{"formula": "Y-Ni-Ga compound Y2Ni9Ga", "sg": "Cmmm", "xc": "r²SCAN", "bulk modulus [GPa]": 160}
{"formula": "Ca-Ni-Ga compound CaNiGa4", "sg": "Cmcm", "case": "(010) surface plane", "xc": "r²SCAN", "remark": "on (010), next to Ca and Ga", "barrier to splitting adsorbed H2 in r2SCAN [eV]": 0.74, "barrier to splitting gaseous H2 in r2SCAN [eV]": 0.608, "transition-state energy for splitting H2 in r2SCAN [eV]": 0.61}
{"formula": "rubidium magnesium vanadium oxide (Rb2MgV2O7)", "sg": "P-421m", "xc": "r2SCAN+U", "net moment [μB per atom]": 0.00}
{"formula": "Ca-Fe-Ni compound Ca2Fe2Ni15", "sg": "R-3m", "xc": "r²SCAN", "volume [Å³ per atom]": 12.5}
{"formula": "Ag2CuPTe4", "sg": "I-4", "case": "(110) surface plane", "xc": "r2SCAN+rVV10", "surface energy [J/m²]": 0.43}
{"formula": "silver zinc indium sulfide (AgZn2InS4)", "sg": "I-4", "xc": "HSE06", "calculated least direct gap [eV]": 2.14}
{"formula": "Ni-Cu-Zn compound Ni4Cu4Zn", "sg": "I4/mmm", "xc": "r²SCAN", "volume [Å³ per atom]": 11.1}
{"formula": "lead manganese oxide (Pb2Mn3O8)", "sg": "C2/m", "xc": "HSE06", "calculated least direct gap [eV]": 2.54}